DFT results

ZrNbN2 (Pmma); DFT (PBEsol); θ_D^el 675.4 K
O8P2SrZr (P-3m1); DFT (PBEsol); θ_D^el 472.4 K